First-principles data

Compound	Space group	Method	Result
Cl9Cu2K3Mn	P-3m1	r2SCAN+U	Cu–Cl nearest-neighbor distance 2.41 Å; Mn–Cl nearest-neighbor distance 2.46 Å; K–Cl nearest-neighbor distance 3.41 Å
CoLa6Mg2Ni	I4/m	r²SCAN	enthalpy of formation -0.06 eV atom⁻¹
Cl8HgMn2Tl	P-1	r2SCAN+U+rVV10	magnitude of the spin contribution to the manganese magnetic moment in the presence of SOC 4.09 μB; total spin mag. moment incl. SO coupling 9.00 μB per formula unit
BeCdSe2	P-4m2	r²SCAN	theoretical bandgap energy 2.04 eV
Ba3Au3Ga2	Cmcm	r²SCAN	N(E_F) including spin-orbit coupling 0.60 per eV per atom
RbAmO2	R-3m	r²SCAN	V_zz at the Rb nucleus -9.94 ×10²¹ V/m²; asymmetry parameter η of the Rb EFG tensor 0.00; size of the Rb NMR quadrupolar coupling C_Q 32.1 MHz; highest zero-field quadrupole resonance frequency of the Rb nuclei 16.0 MHz; V_zz at the O nucleus 1.20 ×10²¹ V/m²; asymmetry parameter η of the O EFG tensor 0.00
PdRbS3U	Cmcm	r2SCAN+rVV10	hole mass along the a-axis 1.1 m₀; hole mass parallel to the c-axis 3.2 m₀; hole eff. mass (b direction) 12 m₀
SrLaON	P4/mmm	r2SCAN + SOC	spin splitting of the valence band 0.00 meV; spin-splitting parameter α of the valence band 0.00 eV Å; magnitude of the conduction-band spin splitting 0.00 meV; spin-splitting coefficient α_CB 0.00 eV Å
Ag3La4Sc	Pmmm	r²SCAN	volume 28.4 Å³/atom
AsMn5	Cmmm	r²SCAN	volume 14.4 Å³/atom
KO6PuTi	P-31c	r²SCAN	magnetic moment 0.00 μB/atom
Cl8CrPb2Sr	P2/m	r2SCAN+U+rVV10 shifted to the HSE06 gap	energy at which direct absorption first reaches 1 per micrometre 4.50 eV; theoretical E_onset − E_g 1.44 eV; energy at which direct absorption first reaches 10 per micrometre 4.69 eV; direct absorption coefficient at 589 nm 0.00 per μm; ideal solar cell efficiency for a 0.5 μm thick absorber with direct absorption only 0.0 %